{"compound": "NiTi2O5", "space_group": "Cmcm", "method": "r2SCAN+rVV10", "remark": "doubtful: it includes the strain energy of another functional's geometry", "heat of formation [eV/atom]": -2.81}
{"compound": "Pb2FeNbO6", "space_group": "Fm-3m", "method": "HSE06 hybrid DFT", "heat of formation [eV/atom]": -1.86}